Calculated properties

[DD-r2SCANH with spin-orbit coupling] BaB2O4 (R3c, No. 161): DD-r²SCANH E_g(min. direct) − E_g(fundamental) = 0.07 eV
[DFT-r2SCAN] CdFe2O4 (R3m): enthalpy of formation = -1.47 eV atom⁻¹ [experiment: CdFe2O4 (Fd-3m): formation enthalpy -1065 kJ/mol, or -1.5769 eV/atom (298 K)]
[DFT-r2SCAN] Au2MnAl (Cmmm, No. 65): calculated energy gap = 0.00 eV
[r2SCAN+U] MnPd2O6 (Pm, No. 6): magnetization M = 0.00 μB per atom
[DFT-PBE] NpNi2Si2 (I4/mmm): enthalpy of formation = -0.56 eV atom⁻¹
[r2SCAN+D4] HgBrCl (Cmc21, No. 36): density = 5.70 g/cm3, formation energy with respect to competing phases = 5 meV per atom [experiment: HgBrCl (phase not stated): density 5.72 g/cm³]
[r2SCAN+rVV10] Tl4Bi3Cu3O8 (P1, No. 1): average volume per atom = 18.6 Å³/atom
[r2SCAN+U fit to orders, Monte Carlo] MoF3 (Pm-3m, No. 221), transition: Néel: Néel point from a spin-model fit to magnetic orders = 256 K [experiment: MoF3 (R-3c): Néel temperature 185 K (NMR)]